Task: estimate the r²SCAN result for orthorhombic Hf$_5$MgRu$_6$ [Immm, no. 71].
Answer: plasma energy ħω_p 4.77 eV, rms Fermi velocity ⟨v_F²⟩^(1/2) 6.46 ×10⁵ m/s, ρ·λ 14.8 ×10⁻¹⁶ Ω m², ħω_p,min 4.48 eV, ħω_p (max) 5.18 eV and ρλ along the most favorable axis 12.6 ×10⁻¹⁶ Ω m²

Q: What does r2SCAN+rVV10 give for tetragonal Bi$_3$O$_2$Sr$_6$ [I4/mmm, no. 139]?
A: The plasma energy ħω_p is 1.92 eV, the rms Fermi velocity ⟨v_F²⟩^(1/2) is 2.90 ×10⁵ m/s, the ρ·λ is 42.3 ×10⁻¹⁶ Ω m², the ħω_p,min is 1.14 eV, the ħω_p (max) is 2.20 eV and the ρλ along the most favorable axis is 31.7 ×10⁻¹⁶ Ω m².

Task: estimate the r²SCAN result for Ca5Pd2Pt [I4/mcm].
Answer: plasma energy ħω_p 2.36 eV, rms Fermi velocity ⟨v_F²⟩^(1/2) 3.12 ×10⁵ m/s, ρ·λ 31.4 ×10⁻¹⁶ Ω m², ħω_p,min 2.17 eV, ħω_p (max) 2.71 eV and ρλ along the most favorable axis 25.1 ×10⁻¹⁶ Ω m²

Q: What does r²SCAN give for monoclinic Ca$_3$Cu$_4$Mg$_2$ [C2/m, no. 12]?
A: The plasma energy ħω_p is 4.78 eV, the rms Fermi velocity ⟨v_F²⟩^(1/2) is 6.12 ×10⁵ m/s, the ρ·λ is 14.4 ×10⁻¹⁶ Ω m², the ħω_p,min is 3.54 eV, the ħω_p (max) is 5.51 eV and the ρλ along the most favorable axis is 11.4 ×10⁻¹⁶ Ω m².